First-principles data

CHGNet 0.3.0 (machine-learned potential) predicts that θ-tantalum mononitride (+0.5% (0001) biaxial strain) has a frequency of the lowest Γ-point optical mode (negative values denote imaginary frequencies) of 370.3 cm⁻¹.

MACE-MPA-0+D3(BJ) (machine-learned potential) predicts that orthorhombic Sr₃ZrTi₂O₉ [No. 65] has a frequency of the lowest Γ-point optical mode (negative values denote imaginary frequencies) of -199.3 cm⁻¹.

PET-MAD-S 1.6 (machine-learned potential) gives Sr2NCl [R-3m] (-4.5% biaxial strain in the (0001) plane) a frequency of the lowest Γ-point optical mode (negative values denote imaginary frequencies) of 113.0 cm⁻¹.

rev-vdW-DF2 predicts that α-beryllium iodide [No. 72] has a frequency of the lowest Γ-point optical mode (negative values denote imaginary frequencies) of 43.55 cm⁻¹.

PET-OMAD-S (machine-learned potential) gives trigonal zinc germanium nitride [No. 156] (+1.6% [112̄0] uniaxial strain) a frequency of the lowest Γ-point optical mode (negative values denote imaginary frequencies) of 115.5 cm⁻¹.

PET-OMAD-S (machine-learned potential) gives In2GaAl2P5 [Cm] a frequency of the lowest Γ-point optical mode (negative values denote imaginary frequencies) of 59.42 cm⁻¹.

PET-OMat-S (machine-learned potential) gives wurtzite InAs [P63mc] (on the lattice of InP) a frequency of the lowest Γ-point optical mode (negative values denote imaginary frequencies) of 16.90 cm⁻¹.

PET-OMAD-S (machine-learned potential) predicts that orthorhombic Cd₅Se₄Te [No. 44] has a frequency of the lowest Γ-point optical mode (negative values denote imaginary frequencies) of 29.93 cm⁻¹.

r2SCAN gives a 2D sheet of tantalum(IV) sulfide (biaxial in-plane strain ε = +2%) a frequency of the lowest Γ-point optical mode (negative values denote imaginary frequencies) of 213.3 cm⁻¹.

PBEsol gives a sheet of SnI2 a frequency of the lowest Γ-point optical mode (negative values denote imaginary frequencies) of 69.47 cm⁻¹.

SevenNet-l3i5+D3(BJ) (machine-learned potential) predicts that zinc-blende HfC [F-43m] (-1.2% uniaxial strain along [111]) has a frequency of the lowest Γ-point optical mode (negative values denote imaginary frequencies) of 484.1 cm⁻¹.

PET-OMAD-S (machine-learned potential) predicts that tetragonal KLiH₂S₂ [No. 115] (at 4 GPa) has a frequency of the lowest Γ-point optical mode (negative values denote imaginary frequencies) of -416.3 cm⁻¹.

PBE gives rhombohedral Cu₂SbBr [No. 166] a frequency of the lowest Γ-point optical mode (negative values denote imaginary frequencies) of 29.39 cm⁻¹.

LDA gives B1 silver(I) chloride (-0.5% (001) biaxial strain) a frequency of the lowest Γ-point optical mode (negative values denote imaginary frequencies) of 121.9 cm⁻¹, a mean high-frequency relative permittivity of 5.867, a static refractive index n(0) averaged over directions of 2.422 and a Δn (n_e − n_o) of -0.019. Measurements on unstrained AgCl (Fm-3m) find an electronic permittivity of 3.9 and a refractive index of 2.0105 (at 1500 nm, 297.05 K).

PET-OMat-S (machine-learned potential) predicts that a 2D sheet of HfSeTe (biaxial in-plane strain ε = +1.5%) has a frequency of the lowest Γ-point optical mode (negative values denote imaginary frequencies) of 65.47 cm⁻¹.

PET-OMat-S (machine-learned potential) gives tetragonal Sr₂PtTeO₆ [No. 87] a frequency of the lowest Γ-point optical mode (negative values denote imaginary frequencies) of -72.78 cm⁻¹.